Computed values

Compound  Method  Remark  Result
NbRu(110) [P4/mmm] on a Pb2OClF(010) [Cmme] substrate  r2SCAN+rVV10 with HSE06 band edges  this method failed a lab check: a barrier's change between two metals on one substrate  electron barrier 0.524 eV; hole barrier 2.81 eV
P63/mmc Zn(0001) on I-42d AgGaSe2(101)  r2SCAN+rVV10 with HSE06 band edges  this method failed a lab check: a barrier's change between two metals on one substrate  electron barrier 0.255 eV; hole barrier 1.13 eV
R-3m PtCoO2(01-12) on Ia-3d Y3Al5O12(110)  r2SCAN+rVV10 with HSE06 band edges  this method failed a lab check: a barrier's change between two metals on one substrate  electron barrier 3.25 eV; hole barrier 2.99 eV
Ag(100) [Fm-3m] on an IrP3(100) [Im-3] substrate  r2SCAN+rVV10 with HSE06 band edges  this method failed a lab check: a barrier's change between two metals on one substrate  electron barrier 0.899 eV; hole barrier -0.204 eV
HfC(100) [Fm-3m] on a RbF(100) [Fm-3m] substrate  r2SCAN+rVV10 with HSE06 band edges  this method failed a lab check: a barrier's change between two metals on one substrate  electron barrier 2.20 eV; hole barrier 5.55 eV
TiSi(210) [Pnma] on a ScAlN2(010) [Pmc2_1] [wurtzite (10-10)] substrate  r2SCAN+rVV10 with HSE06 band edges  this method failed a lab check: a barrier's change between two metals on one substrate  electron barrier 1.92 eV; hole barrier 2.29 eV
monolayer InSe/VN(100)  r2SCAN+rVV10 with HSE06 band edges  this method failed a lab check: a barrier's change between two contacts, against spectra  electron barrier 0.0476 eV; hole barrier 2.36 eV
TiN/AlP(001) stack  r2SCAN with HSE06 band edges  this method failed a lab check: a barrier's change between two contacts on one III–V crystal; this method failed a lab check: a barrier's change between two nitrides or other such compounds on Si or Ge  electron barrier 0.836 eV; hole barrier 1.42 eV
Pd2Si(10-10) [P-62m] on a CsS(011) [Immm] substrate  r2SCAN+rVV10 with HSE06 band edges  this method failed a lab check: a barrier's change between two metals on one substrate  electron barrier 2.22 eV; hole barrier 0.483 eV
Ce(111)/Sr-terminated orthorhombic perovskite-structured SrZrO3(010) stack  r2SCAN+rVV10 with HSE06 band edges  -  electron barrier 0.721 eV
PtCoO2(01-12) [R-3m] on an YF3(010) [Pnma] substrate  r2SCAN+rVV10 with HSE06 band edges  this method failed a lab check: a barrier's change between two metals on one substrate  electron barrier 4.48 eV; hole barrier 5.83 eV
HfIr3(100) [Pm-3m] on a HoN(100) [Fm-3m] substrate  r2SCAN+rVV10 with HSE06 band edges  this method failed a lab check: a barrier's change between two metals on one substrate; 4f levels left out  electron barrier 0.311 eV; hole barrier 0.519 eV